Computed values

Within RPBE//rev-vdW-DF2, COOH* → COH* + O* on Mo(321) (remark: not checked against measurements) is found to have a reaction energy with each species adsorbed separately of -0.97 eV.

Within r2SCAN+rVV10//rev-vdW-DF2, scission of surface-bound Ru(CH2CHCHCH2)(CO) into surface-bound Ru(CO) and CH2CHCHCH2 on Ru(0001) (remark: this method puts whole depositions too far uphill) is found to have a reaction energy with each species adsorbed separately of 0.13 eV.

Within ωB97M-V//r2SCAN+rVV10, the reaction O-H* + AlMe2(OiPr) → O-AlMe(OiPr)* + CH4 (AlMe2(OiPr) = isopropoxodimethylaluminium) on a-SiO2 slab with 4.1 surface OH per nm² (1.45 nm² cell) (remark: not checked against measurements; one patch of a glass that a learned potential made; the slab has a lower form) is found to have a ΔE_r for non-interacting reactants going to non-interacting products of -3.11 eV.